{"compound": "dissociation of adsorbed SiH₃CH₃ into adsorbed CH₃ and SiH₃ on the Si-terminated (111) surface of C54 TiSi₂ carrying 1.7 C₆H₆ per nm²", "system": "surface cell area 1.82 nm²", "method": "r2SCAN+rVV10//rev-vdW-DF2", "remark": "the same calculation in rev-vdW-DF2 missed its lab check on clean surfaces' barriers; it binds differently on the clean surface; the clean surface's cell may differ in width", "energy of the transition state less that on the clean surface, both relative to the gas [eV]": 0.00}
{"compound": "ALD surface step CH₃OH* + F* → CH₃O* + HF* on Mo(321) with 10.8 nm⁻² of preadsorbed F", "system": "surface cell area 1.11 nm²", "method": "rev-vdW-DF2", "remark": "this method missed its lab check on clean surfaces' barriers; it binds differently on the clean surface", "energy of the transition state less that on the clean surface, both relative to the gas [eV]": 1.17}
{"compound": "SiH₃CH₃* dissociation to SiH₂CH₃* + H* on the Si-terminated (011) surface of MnP-type RhSi, axes ordered b < a < c, with a precoverage of 12.6 Si per nm²", "system": "surface cell area 1.58 nm²", "method": "RPBE//rev-vdW-DF2", "remark": "the search may have missed a lower arrangement of the layer; it binds differently on the clean surface", "energy of the transition state less that on the clean surface, both relative to the gas [eV]": 0.69}
{"compound": "reaction Ru(acac)2(CO)2* → Ru(acac)2(CO)* + CO* on Al-terminated RuAl(100) precovered with 1.9 acac per nm²", "system": "1.61 nm² cell, acac: acetylacetonate", "method": "RPBE//rev-vdW-DF2", "energy of the transition state less that on the clean surface, both relative to the gas [eV]": 0.82}
{"compound": "the reaction HCOOH* → HCO* + OH* on Ir(211) precovered with 1.6 (EtCp) per nm²", "system": "1.82 nm² cell", "method": "rev-vdW-DF2", "remark": "this method missed its lab check on clean surfaces' barriers; the clean surface's cell may differ in width", "energy of the transition state less that on the clean surface, both relative to the gas [eV]": 0.10}
{"compound": "reaction Rh(acac)3* → Rh(CH₃C(O)CHC(CH₂)O)(acac)2* + H* on Rh(111) precovered with 15.9 Zn per nm²", "system": "1.57 nm² cell, acac: acetylacetonate", "method": "rev-vdW-DF2", "remark": "this method missed its lab check on clean surfaces' barriers; it binds differently on the clean surface", "energy of the transition state less that on the clean surface, both relative to the gas [eV]": 3.33}
{"compound": "the reaction H2* → 2 H* on Ru(10-15) precovered with 2.4 Me-amd per nm²", "system": "1.69 nm² cell, Me-amd: N,N'-dimethylacetamidinate", "method": "r2SCAN+rVV10//rev-vdW-DF2", "remark": "the same calculation in rev-vdW-DF2 missed its lab check on clean surfaces' barriers; the clean surface's cell may differ in width", "energy of the transition state less that on the clean surface, both relative to the gas [eV]": 0.33}
{"compound": "SiH₃Cl(a) → SiH₂Cl(a) + H(a) on Si-terminated t-MoSi₂(112) predosed to a coverage of 16.9 F atoms/nm²", "system": "surface cell area 1.24 nm²", "method": "optB88-vdW//rev-vdW-DF2", "remark": "the same calculation in rev-vdW-DF2 missed its lab check on clean surfaces' barriers; the layer has a lower arrangement that the search missed; the surface itself rearranges; the layer rearranges into a higher form than its reference, and a lower one may exist; may include a further rebuilding of the surface; it binds differently on the clean surface", "energy of the transition state less that on the clean surface, both relative to the gas [eV]": 1.40}
{"compound": "reaction Ni(CH2CHCH2)(Cp)* → Ni(CH2CHCH2)* + (Cp)* on Ni-terminated δ-Ni2Si(100) (axes b < a < c) precovered with 13.4 Si per nm²", "system": "surface cell area 1.05 nm²", "method": "optB88-vdW//rev-vdW-DF2", "remark": "the same calculation in rev-vdW-DF2 missed its lab check on clean surfaces' barriers; DFT didn't follow the whole path; it binds differently on the clean surface", "energy of the transition state less that on the clean surface, both relative to the gas [eV]": 1.00}
{"compound": "SiH₃CH₃(ads) → SiH₂CH₃(ads) + H(ads) on acac-precovered (1.9 nm⁻²) Ni/Si-terminated NiSi(111)", "system": "1.54 nm² cell, acac: acetylacetonate", "method": "r2SCAN+rVV10//rev-vdW-DF2", "remark": "the same calculation in rev-vdW-DF2 missed its lab check on clean surfaces' barriers; the clean surface's cell may differ in width; it binds differently on the clean surface", "energy of the transition state less that on the clean surface, both relative to the gas [eV]": 0.08}
{"compound": "the reaction SiH2Cl2* → SiHCl2* + H* on Co/Si-terminated CoSi(100) precovered with 13.7 Si per nm²", "system": "1.17 nm² cell", "method": "optB88-vdW//rev-vdW-DF2", "remark": "the same calculation in rev-vdW-DF2 missed its lab check on clean surfaces' barriers; it binds differently on the clean surface", "energy of the transition state less that on the clean surface, both relative to the gas [eV]": 1.30}
{"compound": "Al(CH₃)₂Cl* → Al(CH₃)Cl* + CH₃* on the (111) face of Al₃Sc, Al/Sc-terminated, with 3.0 Cp nm⁻² preadsorbed", "system": "surface cell area 2.03 nm²", "method": "RPBE//rev-vdW-DF2", "remark": "the surface itself rearranges; may include a further rebuilding of the surface; the clean surface's cell may differ in width", "energy of the transition state less that on the clean surface, both relative to the gas [eV]": 1.52}
{"compound": "WCl₅* → WCl₄* + Cl* on Si-terminated tetragonal WSi₂(112) with 6.4 Cl/nm² preadsorbed", "system": "surface cell area 1.24 nm²", "method": "RPBE//rev-vdW-DF2", "remark": "the layer has a lower arrangement that the search missed; the saddle has no imaginary mode on a rigid slab; the surface itself rearranges; the layer rearranges into a lower form than its reference; may include a further rebuilding of the surface; it binds differently on the clean surface", "energy of the transition state less that on the clean surface, both relative to the gas [eV]": 4.50}
{"compound": "reaction Ni(CH2CHCH2)(Cp)* → Ni(CH2CHCH2)* + (Cp)* on Si-terminated NiSi2(111) precovered with 15.6 Ni per nm²", "system": "surface cell area 1.15 nm²", "method": "r2SCAN+rVV10//rev-vdW-DF2", "remark": "the same calculation in rev-vdW-DF2 missed its lab check on clean surfaces' barriers; close to its periodic image, so may depend on the cell's size; it binds differently on the clean surface; the clean surface's value is doubtful", "energy of the transition state less that on the clean surface, both relative to the gas [eV]": -1.22}
{"compound": "reaction Cu(P(CH3)3)(acac)* → Cu(P(CH3)3)* + acac* on Al-terminated θ-CuAl2(001) precovered with 10.9 Al per nm²", "system": "1.83 nm² cell, acac: acetylacetonate", "method": "optB88-vdW//rev-vdW-DF2", "remark": "the same calculation in rev-vdW-DF2 missed its lab check on clean surfaces' barriers; the saddle has no imaginary mode on a rigid slab; an earlier saddle may be higher; it binds differently on the clean surface; the clean surface's cell may differ in width; the clean surface's value is doubtful; the top lies below the separated reactants or products", "energy of the transition state less that on the clean surface, both relative to the gas [eV]": 0.51}
{"compound": "the reaction TiCpCl3* → Ti(cyclo[CCHCHCHCH])Cl3* + H* on Al-terminated γ-TiAl(110) precovered with 17.5 Al per nm²", "system": "1.37 nm² cell", "method": "r2SCAN+rVV10//rev-vdW-DF2", "remark": "the same calculation in rev-vdW-DF2 missed its lab check on clean surfaces' barriers; the barrier may be too low, as DFT didn't follow the whole path; the saddle is mainly another motion than the bond's breaking; the slab's lower magnetic state isn't used; it binds differently on the clean surface", "energy of the transition state less that on the clean surface, both relative to the gas [eV]": -0.11}